A Ga atom (bonded to 4 O; 3.02 Å from the defect) at interstitial H (charge -1; as a hydroxyl; nearest metals Zn at 2.4 Å, Ga at 2.4 Å, Zn at 2.4 Å, Zn at 2.7 Å and Zn at 2.7 Å) in amorphous GaZnO_x (Ga/Zn = 1/2) was studied in LAK on r2SCAN geometries (remark: such values missed their lab check; a learned potential made the glass; metals trap two of the electrons, and in HSE06 such forms are almost never as stable as charge +1), where its ⁷¹Ga C_Q equals -18.0 MHz.
Within r2SCAN, interstitial fluorine adjacent to aluminum replacing silicon (F_{i}–Al_{Si}) in 4H-carborundum (No. 186) (4H polytype, charge 0, Cs symmetry, atom: the defect's F, with 1 C and 1 Al as neighbours) is found to have a valence angle ∠(C–F–Al) of 152 °.
Tetrakis(dimethylamido)hafnium adsorbed on a full inhibitor layer of benzotriazole (bound by benzotriazole + NH2* → C6H4N3* + NH3; 3.4 per nm²) on amorphous Si3N4 film surface with NH2 and NH site densities of 4.3 and 4.3 nm⁻², respectively (1.16 nm² cell) was studied in r2SCAN+rVV10 (remark: not checked against measurements; one patch of a glass that a learned potential made; the slab has a lower form), where its E_ads of the molecule (negative = bound) equals -0.73 eV.
Within PBEsol on r2SCAN geometries, a single interstitial Cu atom in a-SiO2 (charge -1, Fermi level at mid-gap, mean over cells' lowest sites) (remark: not checked against measurements; a learned potential made the glass) is found to have a solution energy with respect to elemental bulk Cu of 4.23 eV and an incorporation energy relative to an isolated Cu atom of 0.16 eV.
Within r2SCAN+rVV10, the reaction PCl3(g) → PCl2* + Cl* (dissociative adsorption) at the two atoms of one dimer (bare Si and bare Si) on otherwise Cl-covered Si(001)-2×1 (2.36 nm² cell) is found to have a change in the slab's outward dipole per supercell on going from the initial surface to the saddle point of 0.21 e Å, a Hirshfeld charge on the reacting P atom in the transition state of 0.27 e, a Hirshfeld charge on the reacting Cl atom in the transition state of 0.02 e and a change in the cell's outward dipole (with the products adsorbed, from the surface before the step) of -0.04 e Å.
a shorted capacitor of wurtzite GaN (0001) between RhAl(110) electrodes (8 cation planes thick, CsCl-type RhAl strained to fit the film, abrupt single-domain model) was studied in PBEsol on r2SCAN+rVV10 geometries (remark: the same calculation in r2SCAN+rVV10 missed its lab check; the electrode is strained by up to 7.4%; includes any change in the interface's bonding), where its ferroelectric modulation of the electron barrier height (polarisation away from minus towards the electrode) equals -0.68 eV.
Within DD-r2SCAN, Te on O's site in monoclinic HfO2 (P21/c) (on the O site with 3 Hf neighbours at a mean 2.08 Å, net spin 0 μB at charge +2 and 1 μB at charge +1) (remark: it has rearranged away from the named sites; a lower electronic state was found; one charge is never the lowest (negative U); such values missed their lab check) is found to have a Franck–Condon shift d_FC in charge state +2, from the geometry of charge state +1 of 1.72 eV, a mean number of phonons emitted (Huang–Rhys factor) on relaxing in charge state +2 from the charge +1 geometry of 69, an effective phonon energy ħΩ in charge state +2, along the +2/+1 configuration coordinate of 22 meV, a Franck–Condon shift d_FC in charge state +1, from the geometry of charge state +2 of 1.86 eV, a mean number of phonons emitted (Huang–Rhys factor) on relaxing in charge state +1 from the charge +2 geometry of 88 and an effective phonon energy ħΩ in charge state +1, along the +2/+1 configuration coordinate of 19 meV.
OH-covered Si-terminated C54-TiSi2(111) (1.36 nm² cell) was studied in RPBE//rev-vdW-DF2 (remark: not checked against measurements), where its adsorbate formation energy averaged over the layer, 0.7 nm⁻², with chemical potentials set by H2O(g) and H2(g) equals -0.44 eV.
Within RPBE//rev-vdW-DF2, the reaction RuCl4* + Si* → RuCl3* + SiCl* on Ru/Si-terminated CsCl-type RuSi(110) (remark: the barrier may be too low, as DFT didn't follow the whole path) is found to have an E_TS − E_IS, with the reactants adsorbed separately as the initial state of 0.43 eV.
polar orthorhombic Hf0.5Zr0.5O2 with Sn substituting for 6.25% of the cations (stress-free, one quasi-random Hf15Zr15Sn2O64 cell) was studied in LDA, where its orientationally averaged static dielectric constant, clamped cell equals 22.5, its static relative permittivity ε_r along the long axis a at constant strain equals 19.8, its ε_22^S (static) equals 24.5 and its clamped static relative permittivity along the polar axis c equals 23.3.
Within CCSD(T)//ωB97X-D3(BJ), the electron-induced loss of a singly charged iodine cation from gas-phase SiBrI leaving neutral SiBr and 2 free electrons (remark: not checked against measurements) is found to have a thermochemical threshold at 0 K of 13.07 eV.
Within PBEsol, interstitial F at the coincidence interface of Si-terminated CoSi2(111) with β-Si3N4(0001) (one solute atom per 0.49 nm², matched at 4:1 surface cells, rotated by 0°, Si3N4 strained by -1.2% and -1.2%) (remark: the same calculation in r2SCAN missed its lab check; an idealized interface, with no sites tried inside the Si3N4; the fracture surfaces are metastable) is found to have a free-surface minus interface segregation energy per solute atom (Rice-Wang, negative = embrittling), with the solute on the CoSi2 fracture surface of -1.52 eV.